First-principles data

compound; system; method; remark; result
ferroelectric orthorhombic zirconia; Auᵢ; DD-RSH-CAM; this charge state isn't settled; d_min(Au–O), q = -3 2.44 angstrom
the aqueous cleavage of the Si-O bond of Si(OH)F2-OSiH3 (a cluster model of SiO2) by HF2⁻; no further explicit waters, etchant at 1 mol/L, associative path; ωB97M-V/C-PCM//B3LYP-D4; "this method missed its lab check; the change with temperature is unreliable; with so few waters the separated reactants lie too high, so the etchant seems too reactive"; log10 of the reaction rate per bond in 1/s from the Eyring equation at 80 °C with 1 M etchant 5.8
4H-silicon carbide; Ptᵢ, in the lowest form on its migration path; DFT-r2SCAN; "a rival form or path lies close; not checked against measurements"; "trace of the relaxation volume tensor for q = +2, E_F at the VBM 23.9 Å^3; relaxation volume (charge state +2, electron reservoir at the CBM) 24.6 Å^3"
Gd,Ge-codoped polar orthorhombic (Pca2_1) ZrO₂ with Gd on 6.25% and Ge on 3.12% of the cation sites and compensating vacancies on 1.56% of the O sites; stress-free, one quasi-random Zr29Gd2GeO63 cell, single domain, axis 1 the long one and 3 along the polarization as counted from fluorite; DFT-r2SCAN; not checked against measurements; "second-order elastic constant C44 68 GPa; second-order elastic constant C55 59 GPa; second-order elastic constant C66 97 GPa"
surface reaction Ta(NH₂)I* → TaI* + NH₂* on the N termination of ε-phase TaN(101̄1); -; rev-vdW-DF2; this method puts whole depositions too far uphill; reaction energy at infinite separation of the adsorbed species -0.05 eV
initially bare Ru(0001), after adsorbing 7.9 O per nm²; 0.76 nm² cell; rev-vdW-DF2//r2SCAN+rVV10; r2SCAN+rVV10 missed its lab check on level shifts; "work function 5.97 eV; shift in work function (ΔΦ) caused by the surface modification 0.74 eV"
gaseous W(CO)(PH3); name: carbonyl(phosphine)tungsten; PBE0-D3(BJ)//ωB97X-D3(BJ); the singlet is spin-contaminated, so the true gap is probably about twice this; relative electronic energy of the singlet (triplet = 0) 0.31 eV
Ir atom dissolved interstitially in amorphous W₄N; relaxed from the largest voids, mean over sites; PBEsol on r2SCAN geometries; "not checked against measurements; a learned potential made the glass"; E_sol (ref. bulk Ir) 0.07 eV